First-principles data

EuTl₂LiCl₆ (P2₁/c, monoclinic) by r2SCAN+rVV10 => Li–Cl nearest-neighbor distance 2.54 angstrom, Eu–Cl nearest-neighbor distance 2.68 angstrom, Tl–Cl nearest-neighbor distance 3.17 angstrom
Sc₄ON₃ (Pm3̄m, cubic) by r2SCAN => Sc–N nearest-neighbor distance 2.24 angstrom, Sc–O nearest-neighbor distance 2.24 angstrom
CdMg₃Rb₂F₁₂ (R3̄m, rhombohedral) by r2SCAN => Mg–F nearest-neighbor distance 1.94 angstrom, Cd–F nearest-neighbor distance 2.08 angstrom, Rb–F nearest-neighbor distance 3.03 angstrom
Ag₂CeTl₂Se₄ (C2/m, monoclinic) by r2SCAN+rVV10 => Ag–Se nearest-neighbor distance 2.62 angstrom, Ce–Se nearest-neighbor distance 2.88 angstrom, Tl–Se nearest-neighbor distance 3.27 angstrom